Q: What does BEEF-vdW, on RPBE's structures give for the (001) surface of Pt3Ta [Pmmn, no. 59] (slab: large)?
A: The C adsorption energy (BEEF-vdW) is 2.62 eV, the O adsorption energy (BEEF-vdW) is -0.23 eV and the carbon adsorption energy minus oxygen adsorption energy with the BEEF-vdW functional is 2.85 eV.

Task: estimate the BEEF-vdW, on RPBE's structures result for the (100) surface of maslovite (PtBiTe).
Answer: C adsorption energy (BEEF-vdW) 4.29 eV, BEEF-vdW adsorption energy of CH3 0.75 eV and difference in adsorption energies (C minus CH3) at the BEEF-vdW level 3.54 eV